DFT results

vdW-DF predicts that the (100) PtNi6Zn2 surface in C2/m (7.6 Å thick) has a work function of 3.9 eV. r²SCAN predicts that the (11-20) Ti2Ni3Si4 surface in P-3m1 (3.8 Å thick) has a work function of 4.4 eV. PBEsol gives the (101) Ta2Rh surface in I4/mcm (11.9 Å thick) a work function of 4.5 eV. r²SCAN predicts that a (110) film of MgPd2Cu (about 11 Å thick, with Mn for the outermost Cu) has a work function of 4.3 eV. r2SCAN+D4 predicts that the (101) surface of Ba3Sr4 in I4/mmm (9.5 Å film) has a work function of 2.4 eV. HSE06 gives the (100) CrB-type NbB surface (8.2 Å thick) a work function of 3.9 eV. Experimentally, NbB (Cmcm) has a work function of 3.61 eV (298 K). BEEF-vdW predicts that a (110) thin film of Pd2AgGa (thickness ≈ 8 Å) has a work function of 4.8 eV. r²SCAN gives the (0001) Mg3Hf3Zr surface in P63/m (12.3 Å thick) a work function of 4.1 eV. HSE03 predicts that the (010) Au4InSn2 surface in Pbam (15.6 Å thick) has a work function of 4.4 eV. optPBE-vdW predicts that an ultrathin sheet of PdV2S2Se4 in C2/m (1 monolayer) has a work function of 5.5 eV. TM predicts that the (001) PdAu6In2 surface in C2/m (8.0 Å thick) has a work function of 5.0 eV. r²SCAN predicts that the (110) CaTcF6 surface in Fm-3m (8.8 Å thick) has a work function of 5.0 eV. r²SCAN predicts that the (110) surface of tetragonal GeP in I4mm (10.0 Å film) has a work function of 4.4 eV. PBEsol predicts that the (110) Sn5Te6 surface in C2/m (6.2 Å thick) has a work function of 4.5 eV. sX-LDA predicts that the (11-20) InAu2Sb surface in P-6m2 (6.5 Å thick) has a work function of 4.8 eV. r²SCAN predicts that the (001) surface of Pd6Au5In in Immm (12.5 Å film) has a work function of 5.2 eV. PBEsol predicts that a (001) film of Mg3PdIn (about 9 Å thick (on the ordered crystal's own axes), with Al for the outermost In) has a work function of 3.8 eV. vdW-DF-C09 predicts that the (10-10) Hf2ZrMo3N6 surface in P-62m (8.8 Å thick) has a work function of 3.8 eV. BEEF-vdW predicts that a (100) film of Au6AgIn2 (about 9 Å thick) has a work function of 4.6 eV. PBEsol gives the (10-10) FeCo5 surface in P-3m1 (10.2 Å thick) (remark: doubtful: the cells may differ in a second way, such as a distortion that only some of them made, so their differences needn't come from the stated change) a work function of 4.8 eV. PBEsol predicts that the (10-10) surface of ScAg3Zn2 in P63/mmc (7.7 Å film) has a work function of 4.4 eV. PBEsol gives the (101) surface of WSi in P4/nmm (11.0 Å film) a work function of 4.8 eV. PBEsol gives the (001) PtAu8 surface in I4/mmm (8.1 Å thick) a work function of 5.2 eV. r²SCAN predicts that the (110) surface of HfTaC2 in P4/nmm (6.8 Å film) has a work function of 3.4 eV. TM gives the (11-20) La3P2S surface in P-3m1 (10.5 Å thick) a work function of 2.8 eV. vdW-DF3-opt2 gives a (11-20) thin film of ordered HfSb0.5As0.25P0.25 (roughly 8 Å in thickness, outermost P sites occupied by Bi) a work function of 4.4 eV. HSE06 gives the (010) AuZn5 surface in P21/m (4.0 Å thick) (remark: doubtful) a work function of 3.7 eV. optB88-vdW gives a (10-10) film of Rh2In2Sn (about 8 Å thick (on the ordered crystal's own axes), with Pb for the outermost In) a work function of 4.2 eV. PBEsol predicts that the (110) NbRu5Si4 surface in P4/mmm (8.2 Å thick) has a work function of 4.9 eV. HSE12s predicts that the (101) AgSn surface in I4/m (8.9 Å thick) has a work function of 4.3 eV. PBEsol gives the (101) Ba3Mg2 surface in P4/mmm (12.6 Å thick) a work function of 2.7 eV. HISS predicts that the (100) surface of InSn3 in I4/mmm (9.3 Å film) has a work function of 4.1 eV.